Simulation summary

crystal & system & functional & remark & result \\
\hline
clean TiN(100) surface & reaction RuCpEt(CO)2 → Ru(C5H5)Et(CO)* + CO* (RuCpEt(CO)2 = dicarbonyl(cyclopentadienyl)(ethyl)ruthenium) at a full inhibitor layer of acetic acid (bound by AcOH → C2H3O2* + ½ H2; 5.6 per nm²), 1.78 nm² supercell & rev-vdW-DF2//r2SCAN+rVV10 & not checked against measurements; a product has no bond to the surface, and might desorb; its electronic state is in doubt & ΔE$_{rxn}$ (separated reactants → adsorbed products) 1.78 eV \\
Cu (111), bare & reaction Hf(NMe2)4 → C8H23HfN4* + H* (by C-H scission; Hf(NMe2)4 = tetrakis(dimethylamido)hafnium) at a full inhibitor layer of butanoic acid (bound by nPrCOOH → C4H7O2* + ½ H2; 6.1 per nm²), less one molecule per cell,, 1.48 nm² supercell & r2SCAN+rVV10 & not checked against measurements; a product has no bond to the surface, and might desorb; the inhibitors move aside, over an unknown barrier & ΔE$_{rxn}$ (separated reactants → adsorbed products) 0.60 eV \\
Ru (0001), bare & reaction Hf(NMe2)4 → C8H23HfN4* + H* (by C-H scission; Hf(NMe2)4 = tetrakis(dimethylamido)hafnium) at a full inhibitor layer of p-toluidine (bound by toluidine → C7H8N* + ½ H2; 1.9 per nm²), 1.57 nm² supercell & r2SCAN+rVV10 & not checked against measurements & ΔE$_{rxn}$ (separated reactants → adsorbed products) -0.24 eV \\
a-HfO$_2$ with an OH site density of 6.7 sites/nm² & reaction O-H* + Hf(NMe2)4 → O-Hf(NMe2)3* + HNMe2 (Hf(NMe2)4 = tetrakis(dimethylamido)hafnium) at a full inhibitor layer of (dimethylamino)dimethyl(3,3,3-trifluoropropyl)silane (bound by SiMe2(C2H4CF3)(NMe2) + H* → SiC5H10F3* + C2H7N; 1.7 per nm²), 1.19 nm² supercell & optB88-vdW//r2SCAN+rVV10 & not checked against measurements; a surface atom is drawn up, over an unknown barrier; one patch of a glass that a learned potential made & ΔE$_{rxn}$ (separated reactants → adsorbed products) -1.02 eV; net reaction energy with reactants and products at infinite separation -0.61 eV \\
Si(100)-(2×1), with one H on each dimer atom, carrying the product of Ru(chd)(CO)3 → Ru(chd)(CO)2* + CO & reaction RuH(chd)(CO)2* + H2 → RuH2(CO)2(chd·H)*, 1.18 nm² supercell & r2SCAN+rVV10 & not checked against measurements; other bonds change too & ΔE$_{rxn}$ (separated reactants → adsorbed products) 0.40 eV \\
a-SiO$_2$ with an OH site density of 4.1 sites/nm² & reaction O-H* + NiCp2 → O-Ni(C5H5)* + CpH (NiCp2 = bis(cyclopentadienyl)nickel), 1.45 nm² supercell & rev-vdW-DF2//r2SCAN+rVV10 & not checked against measurements; its electronic state is in doubt; one patch of a glass that a learned potential made; the reference surface relaxed to a lower form; the slab has a lower form & ΔE$_{rxn}$ (separated reactants → adsorbed products) -0.32 eV; gaseous product desorption energy 0.71 eV \\
bare W(110) & reaction MoF6 → MoF5* + F* at a full inhibitor layer of ethanol (bound by EtOH → C2H5O* + ½ H2; 6.7 per nm²), less one molecule per cell,, 1.48 nm² cell & rev-vdW-DF2//r2SCAN+rVV10 & not checked against measurements; the inhibitors move aside, over an unknown barrier; the reference layer relaxed to a lower form & ΔE$_{rxn}$ (separated reactants → adsorbed products) -1.65 eV \\
wurtzite CoO(0001) with 5.7 bridging OH per nm² (a model of cobalt's native oxide) & reaction Ru(tmm)(CO)3 → C7H5O3Ru* + H* (by C-H scission, and then H2O leaves to the gas; Ru(tmm)(CO)3 = tricarbonyl(trimethylenemethane)ruthenium) at a full inhibitor layer of aniline (bound by aniline + OH* → C6H6N* + H2O; 3.6 per nm²), 1.40 nm² cell & HSE06-D3(BJ)//r2SCAN+rVV10 & not checked against measurements; other bonds change too & ΔE$_{rxn}$ (separated reactants → adsorbed products) 1.22 eV \\